{"formula": "tetragonal ZrAl3(001) on top of tetragonal BaSrTi2O6(110) [perovskite (100)]", "xc": "r2SCAN+rVV10", "remark": "this method failed a lab check: work of separation", "work of separation (WoS) [J/m2]": 2.59}
{"formula": "Ge/Si0.75Ge0.25 on Si0.5Ge0.5(001)", "xc": "HSE06+SOC", "CBM of Si0.75Ge0.25 relative to Ge [eV]": -0.476, "VBM of Ge relative to Si0.75Ge0.25 [eV]": 0.665, "calculated Eg(Ge) [eV]": 0.681, "calculated Eg(Si0.75Ge0.25) [eV]": 0.869}
{"formula": "Cr(110) deposited on antifluorite-structured Li2O(110)", "xc": "r2SCAN+rVV10", "interfacial distance [Å]": 2.10}
{"formula": "cubic TaN(100) on top of tetragonal HfO2(001)", "xc": "r2SCAN+rVV10", "shortest interatomic distance across the interface [Å]": 2.07, "interface dipole potential step ΔV [eV]": -1.10}
{"formula": "δ-NbN(100) deposited on cubic Rb2O(110), lattice match 4", "xc": "r2SCAN+rVV10 with HSE06 band edges", "remark": "this method failed a lab check: a barrier's change between two metals on one substrate", "Schottky barrier height for electrons [eV]": 0.381, "Schottky barrier height for holes [eV]": 2.37}
{"formula": "monoclinic Sr2SiO4", "xc": "HSE06 hybrid DFT", "calculated electronic band gap [eV]": 6.34}
{"formula": "TiNb2C2", "sg": "C2/c, #15", "xc": "r2SCAN meta-GGA", "magnetization M [Bohr magnetons per atom]": 0.00}
{"formula": "tetragonal Sr3Ti2O7(001) on top of tetragonal SrS2(001)", "xc": "r2SCAN+rVV10", "work of separation (WoS) [J/m2]": 0.366, "shortest interatomic distance across the interface [Å]": 3.19, "interface dipole potential step ΔV [eV]": -0.403}
{"formula": "interface of InP with In0.5Al0.5As (substrate: InP(001))", "xc": "HSE06+SOC", "CBM of In0.5Al0.5As relative to InP [eV]": 0.221, "VBM of InP relative to In0.5Al0.5As [eV]": -0.176, "calculated Eg(InP) [eV]": 1.38, "calculated Eg(In0.5Al0.5As) [eV]": 1.43}
{"formula": "Sc2OSe2", "sg": "C2/m, #12", "xc": "r2SCAN meta-GGA", "r2SCAN work of adhesion to Ag(001) [J/m2]": 0.52, "specific interfacial energy in contact with silver (001) using the r2SCAN functional [J/m2]": 1.14, "wetting ratio Wad/2γ with Ag(001) (r²SCAN)": 0.26}
{"formula": "ordered In0.25Al0.75P", "sg": "P-43m, #215", "xc": "r2SCAN+rVV10", "magnetization M [Bohr magnetons per atom]": 0.00}
{"formula": "P4/mbm YB4(100) on Fdd2 Ag2O3(110)", "xc": "r2SCAN+rVV10 with HSE06 band edges", "remark": "this method failed a lab check: a barrier's change between two metals on one substrate", "Schottky barrier height for electrons [eV]": 0.156, "Schottky barrier height for holes [eV]": 1.55}
{"formula": "Sb(0001) on MoN(10−11) (δ-MoN structure)", "xc": "r2SCAN+rVV10", "interfacial cleavage energy [J/m2]": 1.48, "min(W_sep, 2γ_metal) [J/m2]": 0.601, "wetting angle θ [degrees]": 0, "interfacial distance [Å]": 2.28}
{"formula": "P4/mmm NbRu(101) on Pm-3m TbMg(110)", "xc": "r2SCAN+rVV10", "work of separation (WoS) [J/m2]": 3.14, "shortest interatomic distance across the interface [Å]": 2.72, "work function difference (NbRu minus TbMg) [eV]": 0.858}
{"formula": "Sb2Te3/MoS2 vdW heterojunction", "xc": "r2SCAN+rVV10 with HSE06 band edges", "CBM of Sb2Te3 relative to MoS2 [eV]": -0.380}
{"formula": "orthorhombic V2MoO8(010)/TiO2(112) (I4_1/amd) interface", "xc": "r2SCAN+rVV10 with HSE06 band edges", "VBM of V2MoO8 relative to TiO2 [eV]": 0.572, "CBM of V2MoO8 relative to TiO2 [eV]": -1.07}